Calculated properties

1. tetragonal Ga2 La2 Sn1 [P4/mbm], Al atom occupying a Ga lattice site, 1-in-12 replacement: r2SCAN+SOC density of states within about 0.4 eV of the Fermi level 0.529 states/eV per atom
2. monoclinic Pt4 Si3 Sr2 [C2], neutral Si-on-Pt antisite (3-fold site), supercell size: 36 atoms: HSE density of states within about 0.4 eV of the Fermi level 0.403 states/eV per atom
3. tetragonal Cu1 Hf4 S8 [I-4m2]: mBEEF density of states within about 0.4 eV of the Fermi level 0.298 states/eV per atom
4. orthorhombic Nb7 Ta5 [Cmmm]: GGA-PBEsol density of states within about 0.4 eV of the Fermi level 1.357 states/eV per atom
5. CaIrP [P213]: N12 density of states within about 0.4 eV of the Fermi level 0.269 states/eV per atom
6. orthorhombic Cd1 Cu3 Mg2 Y3 [Amm2]: HSE density of states within about 0.4 eV of the Fermi level 0.647 states/eV per atom, highest zone-centre vibration of the computed cell 251.8 cm⁻¹
7. Y5PdAl4 [P4/mmm]: HSE density of states within about 0.4 eV of the Fermi level 0.362 states/eV per atom
8. orthorhombic Ag4 Al3 Co1 [Pmm2], Fe atom occupying a Co lattice site, 1-in-4 replacement: BEEF-vdW density of states within about 0.4 eV of the Fermi level 0.455 states/eV per atom, spin polarisation near the Fermi level -19.07 %, net spin moment of the cell 3.451 μB, largest spin moment on one atom 2.327 μB